Calculated properties

According to GGA-PBEsol, Li$_{8}$Ga (I4/mmm, tetragonal) has a mass density of 1.271 g/cc, a length of lattice vector a of 8.937 angstrom and a lattice constant c of 4.096 angstrom.
At the r²SCAN level, In$_{4}$Al$_{3}$P$_{6}$Sb (R3m, rhombohedral) shows a mass density of 4.075 g/cc, an avg. NN distance r$_{NN}$ of 2.475 angstrom, a length of lattice vector a of 4.114 angstrom, a lattice constant c of 70.71 angstrom and a ⟨d$_{NN}$⟩ (Al site, 4-fold coordination) of 2.497 angstrom.
According to r²SCAN, PtHgF6 (R-3) has a mass density of 7.493 g/cc, an avg. NN distance r$_{NN}$ of 1.997 angstrom, a length of lattice vector a of 5.117 angstrom, a lattice constant c of 14.94 angstrom and a ⟨d$_{NN}$⟩ (Pt site, 6-fold coordination) of 1.952 angstrom. As measured, it has a density of 7.55 g/cm³ (LiSbF6 type, powder) and a = 5.132 Å (LiSbF6 type).
According to r²SCAN, Ti$_{2}$Nb$_{3}$Co$_{5}$ (P4/mmm, tetragonal) has a mass density of 8.296 g/cc, an avg. NN distance r$_{NN}$ of 2.555 angstrom, a length of lattice vector a of 2.809 angstrom, a lattice constant c of 16.98 angstrom and a ⟨d$_{NN}$⟩ (Co site, 14-fold coordination) of 2.783 angstrom.
According to r²SCAN, HfCSi$_{2}$O$_{8}$ (P3, trigonal) has a mass density of 3.473 g/cc, an avg. NN distance r$_{NN}$ of 1.540 angstrom, a length of lattice vector a of 4.816 angstrom, a lattice constant c of 8.918 angstrom and a ⟨d$_{NN}$⟩ (C site, 4-fold coordination) of 1.388 angstrom.
According to r²SCAN, Hg3ZnS2Se2 (P3m1) has a mass density of 7.065 g/cc, an avg. NN distance r$_{NN}$ of 2.526 angstrom, a length of lattice vector a of 4.164 angstrom and a ⟨d$_{NN}$⟩ (Hg site, 4-fold coordination) of 2.610 angstrom.
At the r²SCAN level, Mo$_{8}$Co (I4/mmm, tetragonal) shows a mass density of 10.01 g/cc, an avg. NN distance r$_{NN}$ of 2.688 angstrom, a length of lattice vector a of 9.347 angstrom, a lattice constant c of 3.139 angstrom and a ⟨d$_{NN}$⟩ (Co site, 8-fold coordination) of 2.689 angstrom.
According to r²SCAN, BaCaCo$_{2}$Si$_{2}$ (P4mm, tetragonal) has a mass density of 4.289 g/cc, an avg. NN distance r$_{NN}$ of 2.554 angstrom, a length of lattice vector a of 3.890 angstrom, a lattice constant c of 8.994 angstrom and a ⟨d$_{NN}$⟩ (Co site, 4-fold coordination) of 2.247 angstrom.
At the HSE level, LiFeS$_{2}$ (I$\bar{4}$2d, tetragonal) shows a mass density of 2.632 g/cc, an avg. NN distance r$_{NN}$ of 2.310 angstrom, a length of lattice vector a of 5.564 angstrom, a lattice constant c of 10.35 angstrom and a ⟨d$_{NN}$⟩ (Li site, 4-fold coordination) of 2.453 angstrom.
According to r²SCAN, W$_{4}$IrPtNi$_{2}$Al$_{8}$ (Fmm2, orthorhombic) has a mass density of 10.62 g/cc, an avg. NN distance r$_{NN}$ of 2.559 angstrom, a length of lattice vector a of 5.526 angstrom, a cell parameter along the b axis of 8.839 angstrom, a lattice constant c of 18.64 angstrom and a mean distance between the W site and its first-shell neighbors of 2.849 angstrom.
At the r²SCAN level, PbMg$_{2}$Zn$_{2}$SeTe$_{4}$ (Cm, monoclinic) shows a mass density of 5.254 g/cc, an avg. NN distance r$_{NN}$ of 2.681 angstrom, a length of lattice vector a of 37.62 angstrom, a cell parameter along the b axis of 4.389 angstrom, a lattice constant c of 7.625 angstrom and an interaxial angle β in the conventional cell of 101.5 deg.
At the HSE level, CsK2Cu3C6 (C2/m) shows a mass density of 2.589 g/cc, an avg. NN distance r$_{NN}$ of 1.871 angstrom, a length of lattice vector a of 11.70 angstrom, a cell parameter along the b axis of 6.451 angstrom, a lattice constant c of 8.094 angstrom and an interaxial angle β in the conventional cell of 95.51 deg.
According to r²SCAN, As$_{3}$Se$_{2}$S$_{2}$ (C2/m, monoclinic) has a mass density of 4.338 g/cc, an avg. NN distance r$_{NN}$ of 2.452 angstrom, a length of lattice vector a of 15.25 angstrom, a cell parameter along the b axis of 3.635 angstrom, a lattice constant c of 6.675 angstrom and an interaxial angle β in the conventional cell of 112.4 deg.
At the r²SCAN level, Mn$_{3}$Co$_{4}$Al (Cmmm, orthorhombic) (Cmmm order with 42% unlike pairs) shows a mass density of 7.783 g/cc, an avg. NN distance r$_{NN}$ of 2.445 angstrom, a length of lattice vector a of 5.659 angstrom, a cell parameter along the b axis of 11.36 angstrom and a lattice constant c of 5.675 angstrom.
At the GGA-PBEsol level, PrLi$_{2}$In (Fm$\bar{3}$m, cubic) shows a mass density of 5.356 g/cc, an avg. NN distance r$_{NN}$ of 3.005 angstrom, a length of lattice vector a of 6.941 angstrom and a ⟨d$_{NN}$⟩ (Li site, 8-fold coordination) of 3.005 angstrom.
At the GGA-PBEsol level, La$_{2}$Mn$_{3}$ZnSi$_{4}$ (P$\bar{4}$m2, tetragonal) shows a mass density of 6.079 g/cc, an avg. NN distance r$_{NN}$ of 2.554 angstrom, a length of lattice vector a of 4.036 angstrom, a lattice constant c of 10.40 angstrom and a ⟨d$_{NN}$⟩ (Si site, 5-fold coordination) of 2.442 angstrom.
According to r²SCAN, BaZn2Si (Pmmn) has a mass density of 5.511 g/cc, an avg. NN distance r$_{NN}$ of 2.753 angstrom, a length of lattice vector a of 4.368 angstrom, a cell parameter along the b axis of 5.709 angstrom, a lattice constant c of 7.158 angstrom and a smallest separation between any zinc atom and another atom of 2.566 angstrom.
According to GGA-PBEsol, CsDyO$_{2}$ (R$\bar{3}$m, rhombohedral) has a mass density of 7.530 g/cc, an avg. NN distance r$_{NN}$ of 2.496 angstrom, a length of lattice vector a of 3.510 angstrom, a lattice constant c of 20.30 angstrom and a ⟨d$_{NN}$⟩ (Cs site, 6-fold coordination) of 3.037 angstrom.
At the r²SCAN level, Ti2PdNiSi4 (Pm) shows a mass density of 5.434 g/cc, an avg. NN distance r$_{NN}$ of 2.440 angstrom, a length of lattice vector a of 5.862 angstrom, a cell parameter along the b axis of 2.919 angstrom, a lattice constant c of 6.666 angstrom and an interaxial angle β in the conventional cell of 90.25 deg.
According to r²SCAN+rVV10, TiSiC$_{2}$ (R3m, rhombohedral) has a mass density of 3.838 g/cc, an avg. NN distance r$_{NN}$ of 1.839 angstrom, a length of lattice vector a of 2.811 angstrom, a lattice constant c of 37.92 angstrom and a mean distance between the Ti site and its first-shell neighbors of 2.313 angstrom.
At the GGA-PBEsol level, Co7Sn (Fm-3m) (+2.4% uniaxial strain along [110]) shows a mass density of 9.558 g/cc, an avg. NN distance r$_{NN}$ of 2.524 angstrom, a smallest first-neighbour distance of cobalt of 2.524 angstrom, a longest Co bond length in the first coordination shell of 2.590 angstrom and a ⟨ε$_{⊥}$⟩ of -0.768 %.
According to r²SCAN, TiIr$_{2}$B$_{4}$ (Immm, orthorhombic) has a mass density of 11.84 g/cc, an avg. NN distance r$_{NN}$ of 2.009 angstrom, a length of lattice vector a of 3.177 angstrom, a cell parameter along the b axis of 3.310 angstrom, a lattice constant c of 12.69 angstrom and a ⟨d$_{NN}$⟩ (Ir site, 7-fold coordination) of 2.275 angstrom.
At the r²SCAN level, TaNb$_{3}$As$_{4}$ (P2$_{1}$/m, monoclinic) (at 3 GPa) shows a mass density of 8.795 g/cc, an avg. NN distance r$_{NN}$ of 2.564 angstrom and a ⟨d$_{NN}$⟩ (As site, 6-fold coordination) of 2.736 angstrom.
According to r²SCAN, BeAg2SnTe4 (C2) has a mass density of 5.847 g/cc and an avg. NN distance r$_{NN}$ of 2.584 angstrom.
According to r²SCAN+rVV10, GeSb$_{4}$STe$_{6}$ (P$\bar{3}$m1, trigonal) has a mass density of 6.147 g/cc, an avg. NN distance r$_{NN}$ of 2.967 angstrom, a length of lattice vector a of 4.221 angstrom, a lattice constant c of 23.77 angstrom and a ⟨d$_{NN}$⟩ (Sb site, 6-fold coordination) of 3.018 angstrom.
At the GGA-PBEsol level, CrCo$_{5}$ (Cmmm, orthorhombic) (remark: doubtful) shows a mass density of 9.337 g/cc, an avg. NN distance r$_{NN}$ of 2.431 angstrom, a length of lattice vector a of 3.452 angstrom, a cell parameter along the b axis of 10.33 angstrom, a lattice constant c of 3.457 angstrom and a ⟨d$_{NN}$⟩ (Co site, 12-fold coordination) of 2.440 angstrom.
At the r²SCAN level, Li$_{4}$SiGeS$_{6}$ (P1, triclinic) shows a mass density of 2.243 g/cc, an avg. NN distance r$_{NN}$ of 2.221 angstrom, a length of lattice vector a of 6.312 angstrom, a cell parameter along the b axis of 6.526 angstrom, a lattice constant c of 6.775 angstrom and a ⟨d$_{NN}$⟩ (Li site, 4-fold coordination) of 2.443 angstrom.
At the HSE level, Cd$_{7}$MgS$_{6}$Se$_{2}$ (P3m1, trigonal) shows a mass density of 4.628 g/cc, an avg. NN distance r$_{NN}$ of 2.552 angstrom, a length of lattice vector a of 4.200 angstrom, a lattice constant c of 27.28 angstrom and a ⟨d$_{NN}$⟩ (Mg site, 4-fold coordination) of 2.535 angstrom.
At the r²SCAN level, MgY3Sn2 (P4/mmm) shows a mass density of 5.434 g/cc, an avg. NN distance r$_{NN}$ of 3.251 angstrom, a length of lattice vector a of 3.840 angstrom, a lattice constant c of 10.95 angstrom and a ⟨d$_{NN}$⟩ (Sn site, 8-fold coordination) of 3.278 angstrom.
According to r²SCAN, InAlPSb (P$\bar{4}$m2, tetragonal) has a mass density of 4.479 g/cc, an avg. NN distance r$_{NN}$ of 2.550 angstrom, a length of lattice vector a of 4.251 angstrom, a lattice constant c of 12.09 angstrom and a ⟨d$_{NN}$⟩ (In site, 4-fold coordination) of 2.674 angstrom.
According to r²SCAN, Mo$_{3}$Au$_{5}$ (Pmm2, orthorhombic) has a mass density of 15.62 g/cc, an avg. NN distance r$_{NN}$ of 2.710 angstrom, a length of lattice vector a of 3.695 angstrom, a cell parameter along the b axis of 6.077 angstrom, a lattice constant c of 6.026 angstrom and a ⟨d$_{NN}$⟩ (Au site, 12-fold coordination) of 2.917 angstrom.
According to r²SCAN, TiNiAl$_{4}$ (I2$_{1}$2$_{1}$2$_{1}$, orthorhombic) has a mass density of 4.044 g/cc, an avg. NN distance r$_{NN}$ of 2.557 angstrom, a length of lattice vector a of 8.067 angstrom, a cell parameter along the b axis of 8.963 angstrom and a lattice constant c of 9.743 angstrom.